First-principles data

According to transition-state theory on RPBE//r²SCAN+rVV10, the etch step (*O)SiF3 + H2O(g) → *OH + SiF3(OH)(g) (H2O breaking the last Si-O back bond; once the site has reacted with 1 HF) on amorphous SiO₂ surface with 4.1 fluorine atoms per square nanometer (scission of the 1.61 Å bond at the Si with starting bonds Si-F 1.56, 1.57, 1.57 Å and Si-O 1.61 Å, in-plane cell area 1.45 nm²) (remark: r2SCAN+rVV10 missed its lab check on barriers; one patch of a glass that a learned potential made; one site of one small amorphous model; the surface is metastable, as it has a lower form) has a decadic logarithm of the barrier-crossing frequency per vacant site in s⁻¹ from the gas at 1 Torr and 25 °C of -15.6, a decadic logarithm of the barrier-crossing frequency per vacant site in s⁻¹ from the gas at 1 Torr and 250 °C of -8.1 and a decadic logarithm of the barrier-crossing frequency per vacant site in s⁻¹ from the gas at 1 Torr and 600 °C of -3.9.